Simulation summary

compound, case, theory, result
fourth transition state in the aqueous cleavage of the Si-O bond of Si(OH)2F-OSi(OH)3 (a cluster model of SiO2) by water (helped by H2PO4⁻), "3 further explicit waters, etchant at 1 mol/L, associative path; at this point: Si-O breaks", B3LYP-D4/C-PCM, Si-O distance (bond to the leaving group) 2.137 Å; magnitude of the imaginary frequency 63 cm-1
second transition state in the aqueous cleavage of the Si-O bond of SiF2-O in the ring SiF2O(SiH2O)3 (a cluster model of SiO2) by water (helped by H3PO4), "3 further explicit waters, etchant at 1 mol/L, associative path; at this point: 2 H transfers", B3LYP-D4/C-PCM, Si-O distance (bond to the leaving group) 1.691 Å; magnitude of the imaginary frequency 359 cm-1
the intermediate in the aqueous cleavage of the Si-O bond of Si(CH2NH2)(OH)2-OSiH3 (a cluster model of a low-k film or a silane's monolayer) by HF2⁻, "3 further explicit waters, etchant at 1 mol/L, associative path; at this point: adduct", B3LYP-D4/C-PCM, Si-O distance (bond to the leaving group) 1.783 Å; Si-F distance (new bond) 1.745 Å; angle between the new bond and the bond to the leaving group 179 degrees
the first intermediate in the aqueous cleavage of the Si-O bond of Si(NHSiH3)2(OH)-OSiH3 (a cluster model of silicon oxynitride) by acid hydrolysis with H3O⁺, "3 further explicit waters, etchant at 1 mol/L, associative path; at this point: adduct", B3LYP-D4/C-PCM, Si-O distance (bond to the leaving group) 1.654 Å
the reactant complex of the gas-phase ligand exchange Si(OCH3)4 + Al(CH3)3 → Si(CH3)(OCH3)3 + Al(CH3O)(CH3)2, singlet, ωB97X-D3(BJ), Si-O distance (bond that the reaction breaks) 1.68 Å; Si-O Mayer bond order (bond that the reaction breaks) 0.97; Al-C distance (bond that the reaction breaks) 1.97 Å; Al-C Mayer bond order (bond that the reaction breaks) 1.04; Si-C distance (bond that the reaction forms) 3.63 Å; Si-C Mayer bond order (bond that the reaction forms) 0.00
second intermediate in Si–O bond cleavage of SiF3-OSi(OH)F2 (SiO2 cluster model) by H3PO4 in water, "3 further explicit waters, etchant at 1 mol/L, associative path; at this point: adduct", B3LYP-D4/C-PCM, Si-O distance (bond to the leaving group) 1.730 Å
first intermediate in the aqueous cleavage of the Si-O bond of Si(OH)2-O in the ring Si(OH)2O(SiH2O)3 (a cluster model of SiO2) by H3PO4, "3 further explicit waters, etchant at 1 mol/L, associative path; at this point: adduct", B3LYP-D4/C-PCM, Si-O distance (bond to the leaving group) 1.689 Å
second intermediate in the aqueous cleavage of the Si-O bond of Si(OH)3-OAl(OH)3⁻ (a cluster model of a silicate of Al) by acid hydrolysis with H3O⁺, "3 further explicit waters, etchant at 1 mol/L, associative path; at this point: adduct", B3LYP-D4/C-PCM, Si-O distance (bond to the leaving group) 1.860 Å
the fifth transition state in the aqueous cleavage of the Si-O bond of SiF3-OSiH3 (a cluster model of SiO2) by H2PO4⁻, "3 further explicit waters, etchant at 1 mol/L, associative path; at this point: Si-O breaks", B3LYP-D4/C-PCM, Si-O distance (bond to the leaving group) 2.987 Å; magnitude of the imaginary frequency 58 cm-1
the intermediate in the aqueous cleavage of the Si-O bond of Si(CH3)(OH)2-OSiH3 (a cluster model of a low-k organosilicate) by HCl, "3 further explicit waters, etchant at 1 mol/L, its parts already together, associative path; at this point: adduct", B3LYP-D4/C-PCM, Si-O distance (bond to the leaving group) 1.945 Å; Si-Cl distance (new bond) 2.310 Å; angle between the new bond and the bond to the leaving group 174 degrees
second transition state in the aqueous cleavage of the Si-O bond of Si((CH2)3NH2)(OH)2-OSiH3 (a cluster model of a low-k film or a silane's monolayer) by HF with H3O⁺, "3 further explicit waters, etchant at 1 mol/L, its parts already together, associative path; at this point: H transfer", B3LYP-D4/C-PCM, Si-O distance (bond to the leaving group) 1.883 Å; magnitude of the imaginary frequency 589 cm-1
fourth transition state in the aqueous cleavage of the Si-O bond of Si(OSiH3)2F-OSiH3 (a cluster model of SiO2) by F⁻ with NH4⁺, "3 further explicit waters, etchant at 1 mol/L, its parts already together, associative path; at this point: Si-O breaks", B3LYP-D4/C-PCM, Si-O distance (bond to the leaving group) 2.418 Å; magnitude of the imaginary frequency 51 cm-1
the third transition state in the aqueous cleavage of the Si-O bond of SiF3-OSi(OH)3 (a cluster model of SiO2) by water (helped by NH3), "3 further explicit waters, etchant at 1 mol/L, associative path; at this point: Si-O forms", B3LYP-D4/C-PCM, Si-O distance (bond to the leaving group) 1.687 Å; magnitude of the imaginary frequency 67 cm-1; Si-O distance (forming bond) 2.929 Å; angle between the forming bond and the bond to the leaving group 78 degrees
third transition state in the aqueous cleavage of the Si-O bond of Si(OSiH3)F2-OSiH3 (a cluster model of SiO2) by HF2⁻ with NH4⁺, "3 further explicit waters, etchant at 1 mol/L, its parts already together, associative path; at this point: Si-O breaks", B3LYP-D4/C-PCM, Si-O distance (bond to the leaving group) 2.976 Å; magnitude of the imaginary frequency 51 cm-1
second transition state in the aqueous cleavage of the Si-O bond of Si(OSiH3)F2-OSiH3 (a cluster model of SiO2) by HF with HCl, "3 further explicit waters, etchant at 1 mol/L, its parts already together, associative path; at this point: H transfer", B3LYP-D4/C-PCM, Si-O distance (bond to the leaving group) 1.804 Å; magnitude of the imaginary frequency 445 cm-1
TS1 structure on the aqueous-phase pathway for Si–O scission of Si(OH)2F-OSi(OH)3 (a molecular model of SiO2) by the H2F3⁻ anion, "3 further explicit waters, etchant at 1 mol/L, associative path; at this point: Si-F forms and 2 H transfers", B3LYP-D4/C-PCM, Si-O distance (bond to the leaving group) 1.627 Å; magnitude of the imaginary frequency 182 cm-1; Si-F distance (forming bond) 2.246 Å; angle between the forming bond and the bond to the leaving group 85 degrees
second transition structure along the aqueous pathway for NH3-facilitated Si–O scission by water in SiO2 modeled as a Si(OSiH3)2F-OSiH3 cluster, "3 further explicit waters, etchant at 1 mol/L, associative path; at this point: 2 H transfers", B3LYP-D4/C-PCM, Si-O distance (bond to the leaving group) 1.657 Å; magnitude of the imaginary frequency 570 cm-1
fifth transition state in the aqueous cleavage of the Si-O bond of Si(OH)F2-OSiH3 (a cluster model of SiO2) by F⁻, "6 further explicit waters, etchant at 1 mol/L, associative path; at this point: Si-O breaks", B3LYP-D4/C-PCM, Si-O distance (bond to the leaving group) 2.479 Å; magnitude of the imaginary frequency 70 cm-1
the intermediate in the aqueous cleavage of the Si-O bond of Si(CH3)(OH)2-OSi(OH)3 (a cluster model of a low-k organosilicate) by HF, "3 further explicit waters, etchant at 1 mol/L, associative path; at this point: adduct", B3LYP-D4/C-PCM, Si-O distance (bond to the leaving group) 1.794 Å; Si-F distance (new bond) 1.763 Å; angle between the new bond and the bond to the leaving group 173 degrees
second intermediate in the aqueous cleavage of the Si-O bond of SiF3-OGe(OH)3 (a cluster model of SiGe's oxide) by HF, "3 further explicit waters, etchant at 1 mol/L, associative path; at this point: adduct", B3LYP-D4/C-PCM, Si-O distance (bond to the leaving group) 1.800 Å
"aqueous SiF-O at a corner of the cube Si8O12, whose other corners bear H", before any attack on the bond shown by the dash, B3LYP-D4/C-PCM, Si-O distance (bond to the leaving group) 1.613 Å
the intermediate in the aqueous cleavage of the Si-O bond of Si(OSiH3)(OH)2-OSiH3 (a cluster model of SiO2) by HO2⁻ (keeping its O-O bond), "3 further explicit waters, etchant at 1 mol/L, associative path; at this point: adduct", B3LYP-D4/C-PCM, Si-O distance (bond to the leaving group) 1.740 Å
first transition state in the aqueous cleavage of the Si-O bond of Si(OH)3-OPO(OH)2 (a cluster model of phosphosilicate glass) by HF, "3 further explicit waters, etchant at 1 mol/L, associative path; at this point: Si-F forms and H transfer", B3LYP-D4/C-PCM, Si-O distance (bond to the leaving group) 1.668 Å; magnitude of the imaginary frequency 192 cm-1; Si-F distance (forming bond) 2.128 Å; angle between the forming bond and the bond to the leaving group 84 degrees
second transition state in the aqueous cleavage of the Si-O bond of Si(OH)3-OAl(OH)2(H2O) (a cluster model of a silicate of Al) by acid hydrolysis with H3O⁺, "3 further explicit waters, etchant at 1 mol/L, associative path; at this point: H transfer", B3LYP-D4/C-PCM, Si-O distance (bond to the leaving group) 1.865 Å; magnitude of the imaginary frequency 304 cm-1
third transition state in the aqueous cleavage of the Si-O bond of Si(OSiH3)2(NH2)-OSiH3 (a cluster model of silicon oxynitride) by water (helped by H3PO4), "3 further explicit waters, etchant at 1 mol/L, associative path; at this point: Si-O breaks and H transfer", B3LYP-D4/C-PCM, Si-O distance (bond to the leaving group) 2.343 Å; magnitude of the imaginary frequency 141 cm-1
the second transition state in the aqueous cleavage of the Si-O bond of Si(NH2)(OH)2-OSiH3 (a cluster model of silicon oxynitride) by water (helped by H3PO4), "3 further explicit waters, etchant at 1 mol/L, associative path; at this point: H transfer", B3LYP-D4/C-PCM, Si-O distance (bond to the leaving group) 1.654 Å; magnitude of the imaginary frequency 514 cm-1
gaseous Si(OMe)3(OEt), name: ethoxytrimethoxysilane, ωB97X-D3(BJ), Si-O distance (center to ligand) 1.630 Å; smallest O-Si-O angle 107 degrees; largest O-Si-O angle 115 degrees
second intermediate in the aqueous cleavage of the Si-O bond of Si(OSiH3)(OH)2-OSiH3 (a cluster model of SiO2) by HF with H3PO4, "3 further explicit waters, etchant at 1 mol/L, its parts already together, associative path; at this point: adduct", B3LYP-D4/C-PCM, Si-O distance (bond to the leaving group) 1.887 Å; Si-F distance (new bond) 1.700 Å; angle between the new bond and the bond to the leaving group 178 degrees
first intermediate in the aqueous cleavage of the Si-O bond of Si(OH)F2-OSiH3 (a cluster model of SiO2) by water (helped by H2SO4), "3 further explicit waters, etchant at 1 mol/L, its parts already together, associative path; at this point: adduct", B3LYP-D4/C-PCM, Si-O distance (bond to the leaving group) 1.655 Å
first transition state in the aqueous cleavage of the Si-O bond of Si(OH)3-OAl(OH)3⁻ (a cluster model of a silicate of Al) by water (helped by H3PO4), "3 further explicit waters, etchant at 1 mol/L, associative path; at this point: Si-O forms", B3LYP-D4/C-PCM, Si-O distance (bond to the leaving group) 1.772 Å; magnitude of the imaginary frequency 147 cm-1; Si-O distance (forming bond) 2.282 Å; angle between the forming bond and the bond to the leaving group 177 degrees
gaseous Si(O)H2⁻, "doublet, anion of: dihydridooxosilicon", ωB97X-D3(BJ), Si-O distance 1.569 Å; Si-H distance (center to ligand) 1.533 Å; H-Si-H angle 102 degrees; H-Si-O angle 116 degrees
the first transition state in the aqueous cleavage of the Si-O bond of Si(OH)2(O⁻)-OSiH3 (a cluster model of SiO2 in an alkali) by water (helped by H3PO4), "3 further explicit waters, etchant at 1 mol/L, associative path; at this point: Si-O forms", B3LYP-D4/C-PCM, Si-O distance (bond to the leaving group) 1.673 Å; magnitude of the imaginary frequency 120 cm-1; Si-O distance (forming bond) 2.214 Å; angle between the forming bond and the bond to the leaving group 176 degrees